compound & space group & case & method & remark & result \\
\hline
otherwise H-terminated Si(001)-2×1 & - & band of the rock of CH3 bonded to Si (mixed with the wag of SiH2 bonded to C and Ge; the higher in wavenumber of 2 such; 2 modes per cell) at the reacting site after the step SiH3CH3(g) → SiH2CH3* + H* (at the two atoms of one dimer (bare Ge and bare Ge)), A$_{cell}$ = 2.4 nm² & r2SCAN+rVV10 & the product may have lower forms & harmonic wavenumber (intensity-weighted mean) 862 cm-1; harmonic wavenumber with D in place of H 672 cm-1 \\
amorphous SiO2 with 4.1 OH per nm² & - & band of the O-H stretch of OH bonded to Si (2 modes per cell) at the reacting site before the step O-H* + Si2Cl6 → O-Si(SiCl3)Cl2* + HCl (SiCl3 = trichlorosilyl), 1.5 nm² cell & rev-vdW-DF2 & such values missed their lab check in r2SCAN+rVV10; one small patch, and a learned potential made the glass & harmonic wavenumber (intensity-weighted mean) 3716 cm-1 \\
β-Si3N4(0001) with 6.0 NH2 and 6.0 NH per nm² & - & loss peak (mostly the wag of NH2 bonded to two Si) in the infrared difference spectrum (after less before, reacting groups only, field normal to the surface, 20 cm-1 line width) of the step N-MoF5* + NH3 → N-MoF4(NH2)* + HF (earlier: MoF6 binds at N-H and loses F as HF; one surface proton had also moved), 1.5 nm² cell & r2SCAN+rVV10 & such values missed their lab check in r2SCAN+rVV10; the product may have lower forms & harmonic wavenumber 1259 cm-1 \\
monoclinic HfO2 & P21/c & Ba on Hf's site next to interstitial H, charge -1, C1 symmetry, local vibrational mode: the highest of 2, mainly a stretch of O-H & HSE06 at r2SCAN's lattice & - & harmonic wavenumber 3577 cm-1 \\
hydroxyl-covered (0001) face of alpha-Al$_{2}$O$_{3}$ with 15.3 bridged OH groups/nm² & - & band of the rock of SiH3 bonded to O (mixed with the bend of OH bonded to two Al; the higher in wavenumber of 2 such; one mode per cell) at the reacting site after the step O-H* + SiH3(NSi2H6) → O-SiH3* + disilazane, A$_{cell}$ = 1.4 nm² & rev-vdW-DF2 & such values missed their lab check in r2SCAN+rVV10; the product may have lower forms & harmonic wavenumber 774 cm-1 \\